Relaxed structures from a DFT study of F on O's site next to Zr on Hf's site in HfO2 (P21/c); on the O site with 3 Hf at a mean 2.08 Å

They can include metastable forms, forms that only their symmetry keeps from distorting, and reference structures, such as a clean host or a free molecule. Many lattices were held, and may come from another functional. Learned potentials proposed many of the starting structures, and made any amorphous part.

A supercell with the defect (1 F, 47 Hf, 95 O and 1 Zr atoms, net moment 1 μB), relaxed in HSE06:
144
Lattice="-4.2489 10.3633 -5.2169 4.2489 10.3633 5.2169 11.0918 -5.1816 -5.2374" pbc="T T T"
Zr 7.642 5.372 -8.859
O 6.01 6.525 -7.857
O 6.609 3.805 -7.709
O 6.673 9.041 -7.732
O 8.491 11.237 -7.056
O 8.474 0.867 -7.039
O 3.321 6.021 -7.01
O 8.481 6.073 -7.033
Hf 5.091 10.134 -6.763
Hf 5.07 4.966 -6.738
Hf 7.293 2.368 -6.308
Hf 2.189 7.558 -6.309
Hf 7.289 7.552 -6.315
O 9.046 -1.722 -6.032
O 3.895 3.449 -6.009
O 9.012 3.466 -6.037
O 3.911 8.636 -6.03
O -1.21 8.654 -6.021
O 9.016 8.651 -6.028
O 10.917 -3.904 -5.377
O 10.857 6.435 -5.352
O 10.854 1.245 -5.35
O 5.738 1.251 -5.34
O 0.626 6.446 -5.338
O 5.733 6.43 -5.3
O 0.627 11.643 -5.339
O 5.733 11.616 -5.348
O 10.846 11.603 -5.349
O 6.214 3.921 -5.101
O 1.102 9.123 -5.114
O 6.215 9.104 -5.119
O 8.052 1.715 -4.428
O 2.93 6.914 -4.415
O 8.049 6.896 -4.429
F -2.052 12.073 -4.448
O 2.926 12.095 -4.423
O 8.041 12.067 -4.443
Hf 9.763 2.81 -4.152
Hf 9.761 7.984 -4.153
Hf 9.745 13.158 -4.154
Hf 9.812 -2.403 -4.136
Hf 4.646 2.804 -4.14
Hf -0.474 8.012 -4.134
Hf 4.654 7.986 -4.143
Hf -0.331 13.242 -4.13
Hf 4.654 13.173 -4.145
Hf 6.889 0.205 -3.706
Hf 11.996 0.21 -3.713
Hf 1.756 5.416 -3.708
Hf 6.87 5.398 -3.695
Hf 11.987 5.395 -3.709
Hf 1.762 10.579 -3.695
Hf 6.869 10.575 -3.705
Hf 11.98 10.579 -3.714
Hf 6.878 15.762 -3.701
O 8.61 -0.882 -3.427
O 3.467 4.31 -3.408
O 8.588 4.308 -3.42
O -1.599 9.528 -3.411
O 3.48 9.502 -3.423
O 8.587 9.485 -3.42
O 3.485 14.69 -3.423
O 8.577 14.66 -3.415
O 5.318 1.33 -2.733
O 10.429 1.334 -2.744
O 0.191 6.525 -2.726
O 5.302 6.517 -2.715
O 10.427 6.512 -2.739
O 0.2 11.733 -2.73
O 5.305 11.693 -2.738
O 10.416 11.682 -2.741
O 5.3 16.887 -2.737
O 5.787 -1.332 -2.506
O 5.777 3.847 -2.495
O 10.897 3.847 -2.515
O 0.671 3.854 -2.516
O 0.689 9.039 -2.493
O 5.783 9.025 -2.506
O 10.904 9.023 -2.513
O 0.699 14.233 -2.504
O 5.779 14.203 -2.506
O 2.497 0.89 -1.792
O 7.624 0.863 -1.821
O 2.496 6.053 -1.816
O 7.617 6.055 -1.811
O 12.742 6.058 -1.833
O 2.5 11.233 -1.811
O 7.614 11.234 -1.823
O 2.508 16.43 -1.806
Hf 4.218 -0.207 -1.532
Hf -0.908 4.974 -1.526
Hf 4.213 4.976 -1.538
Hf 9.339 4.971 -1.539
Hf -0.902 10.147 -1.535
Hf 4.218 10.149 -1.536
Hf 9.336 10.145 -1.545
Hf -0.899 15.324 -1.521
Hf 4.228 15.337 -1.536
Hf 1.305 2.423 -1.167
Hf 6.461 2.367 -1.108
Hf 11.546 2.37 -1.105
Hf 1.324 7.559 -1.085
Hf 6.443 7.562 -1.091
Hf 11.573 7.555 -1.092
Hf 1.328 12.735 -1.079
Hf 6.44 12.736 -1.092
Hf 1.315 17.933 -1.073
O 3.051 3.46 -0.779
O 8.165 3.459 -0.818
O 13.241 3.469 -0.821
O 3.046 8.643 -0.807
O 8.16 8.65 -0.809
O 3.043 13.829 -0.816
O 4.88 6.444 -0.113
O 9.995 6.444 -0.127
O 4.872 11.62 -0.127
O 0.288 3.908 0.104
O 10.464 3.927 0.1
O 5.384 3.951 0.111
O 0.238 9.1 0.113
O 5.355 9.113 0.106
O 10.478 9.106 0.098
O 0.242 14.282 0.109
O 5.348 14.296 0.103
O 0.189 19.438 0.085
O 2.08 6.89 0.792
O 7.19 6.927 0.797
O 12.319 6.882 0.78
O 2.073 12.081 0.793
O 7.174 12.082 0.802
O 2.056 17.28 0.81
Hf 3.788 7.991 1.077
Hf 8.913 8 1.072
Hf 3.78 13.177 1.057
Hf 6.035 5.439 1.533
Hf 6.007 10.577 1.519
O 2.619 4.267 1.809
O 2.615 9.49 1.81
O 7.729 9.504 1.806
O 2.615 14.681 1.801
O 4.443 6.527 2.497
O 4.45 11.716 2.475
O 4.928 9.041 2.715
Hf 3.358 10.137 3.698
